Computed values

Q: What does DD-RSH-CAM give for Dy₃GaO₆ (No. 36) (remark: 4f levels left out)?
A: The calculated excess of the least direct gap over the band gap by DD-RSH-CAM is 0.13 eV.

Q: What does PBEsol, with the gap widened to HSE06's give for calcite-type BGaO₃ (carriers: electrons)?
A: The electronic permittivity with the gap widened to HSE06's is 3.4 and the static permittivity with the gap widened to HSE06's is 10.3.

Task: estimate the r2SCAN meta-GGA result for Ir₂ScSi₂ (No. 139).
Answer: net magnetic moment 0.00 μB/atom

Task: estimate the r2SCAN meta-GGA result for the (211) surface of Fe4Al3Si (I4/mmm).
Answer: surface energy 1.93 J/m2

Q: What does rev-vdW-DF2 give for Cl₂DyI (No. 12) (remark: 4f moments left out)?
A: The net magnetic moment is 0.00 μB/atom.

Q: What does Boltzmann equation in r²SCAN, with Zn's mass set to 9 give for chalcopyrite P₂SiZn (temperature: 300, mass of: Zn, mass: 9.0)?
A: The share of the lattice thermal conductivity that is tunnelling between modes at 300 K by the Boltzmann equation in r2SCAN, with one element's mass changed is 0.50 %, the share of the heat-carrying phonons' scattering that is by four-phonon collisions at 300 K by the Boltzmann equation in r2SCAN, with one element's mass changed is 6.8 %, the free path beyond which half of the heat is carried at 300 K by the Boltzmann equation in r2SCAN, with one element's mass changed is 477.5 nm, the lattice thermal conductivity along a at 300 K by the Boltzmann equation in r2SCAN, with one element's mass changed is 87.21 W/(m K), the lattice thermal conductivity along b at 300 K by the Boltzmann equation in r2SCAN, with one element's mass changed is 87.21 W/(m K) and the lattice thermal conductivity along c at 300 K by the Boltzmann equation in r2SCAN, with one element's mass changed is 93.87 W/(m K).

Q: What does r²SCAN+U give for La2MgZrO6 (P21/c)?
A: The density is 6.13 g/cm³ and the energy above competing phases is 4 meV/atom.

Task: estimate the r2SCAN meta-GGA result for In2Ti2O7 (Pnma).
Answer: net magnetic moment 0.00 μB/atom

Q: What does r2SCAN meta-GGA give for In5SnSb3Te (P1)?
A: The bulk modulus is 40 GPa.

Q: What does r2SCAN meta-GGA give for AuNaTe (No. 194)?
A: The transmittance of daylight through a film 10 nm thick is 59 %, the plasmonic quality −ε1/ε2 at 633 nm is 0.00, the reflectance at 633 nm is 27 % and the contrast of the reflectance between polarisations at 633 nm is 9 points.

Q: What does r²SCAN+U give for K₄Fe(P₃O₉)₂·4H₂O (No. 2)?
A: The calculated band gap is 3.65 eV.

Q: What does r2SCAN meta-GGA give for Co₂GaGe (No. 225)?
A: The formation energy is -0.06 eV/atom.